First-principles data

- Pt4Ca4Si3Ge in R3, No. 146: HSE06 calculated band gap 0.00 eV
- ZrCo5Al2 in R-3m: HISS (remark: doubtful: the run may have ended in a false, metastable or unconverged electronic or spin state) volume 14.3 Å³ per atom
- VTaS2Se2 in R3m, No. 160: PBEsol+DMFT largest lasting moment of a d shell in the paramagnet 0.578 μB, largest instantaneous moment of a d shell 1.862 μB, mass enhancement of the quasiparticles 1.333
- C16H28CuN2O2 in C2/c, No. 15, -0.75% (100) biaxial strain: HSE06+D3 largest spin moment on one atom 0.692 μB
- ilmenite-type calcium stannate, sheared by +0.75% between the [0001] and [1-100] axes: PBEsol energy relative to the unstrained cell 0.141 meV/atom, shear stress 0.423 GPa
- RhSeSO8 in Cm, No. 8, 4 GPa: LDA largest spin moment on one atom 0.514 μB
- Bi2Ag2Pb2Se3S3 in Pm, No. 6: PBEsol volume 24.9 Å³ per atom
- Mo3WNb3 in Fmm2, No. 42, ε_[010] = -0.75%, uniaxial: r2SCAN density of states within about 0.2 eV of the Fermi level 0.582 states/eV per atom, energy relative to the unstrained cell 0.601 meV/atom, uniaxial stress, positive in tension -1.627 GPa
- Ru2TiTa in Pmma, No. 51, +1.5% (010) biaxial strain: OFR2 density of states within about 0.2 eV of the Fermi level 0.634 states/eV per atom
- Cu6Ni6Ag2Co in Fmm2, No. 42, 2 GPa: r2SCAN density of states within about 0.4 eV of the Fermi level 0.703 states/eV per atom, spin polarisation near the Fermi level -57.28 %, largest spin moment on one atom 1.934 μB
- InNi4Gd in F-43m, No. 216: r2SCAN calculated band gap 0.00 eV
- MoP in P-6m2: PBEsol+SOC density of states within about 0.2 eV of the Fermi level 0.388 states/eV per atom, mean Fermi velocity 6.234 10⁵ m/s
- C8H9NSe in P-1, No. 2, 1 GPa: r2SCAN+D3(BJ) (remark: without LO-TO splitting) top optical phonon 3257 cm⁻¹
- Cu5Co2 in R-3m, No. 166: optPBE-vdW density of states within about 0.2 eV of the Fermi level 0.489 states/eV per atom, spin polarisation near the Fermi level -36.26 %, largest spin moment on one atom 1.612 μB
- AlNa2H5 in P4/mmm, No. 123: PET-OMAD-S (machine-learned potential) energy of formation -0.15 eV per atom
- Ga4SiC4 in P63mc, No. 186: r2SCAN calculated smallest direct gap 2.034 eV
- nickeline (nickel arsenide), +1.5% (0001) biaxial strain: r2SCAN lowest optical phonon at the zone centre (negative if imaginary) 95.27 cm⁻¹
- Cr7Ga in I4/mmm: LDA density of states within about 0.2 eV of the Fermi level 0.853 states/eV per atom, largest spin moment on one atom 0.000 μB
- Al2NiPt in P4/mmm, No. 123, P4/mmm ordering, 33% unlike pairs: PBEsol volume 13.0 Å³ per atom
- RuNbSi in P-62m, No. 189, at the lattice parameters of HfRuSi: HSE06 density of states within about 0.2 eV of the Fermi level 0.522 states/eV per atom
- Zn2SnCuO4 in Pmm2, No. 25: r2SCAN+rVV10 (remark: doubtful: it includes the strain energy of another functional's geometry) energy of formation -1.23 eV per atom
- Pb5S2SeTe2 in I4mm, No. 107: LAK volume 33.7 Å³ per atom
- InCoFe in P3m1, No. 156: r2SCAN net moment 1.28 μB per atom
- C10H18 in P21/c, No. 14: SCC-DFTB+LJ (tight binding) mean electron mass 1.82 electron masses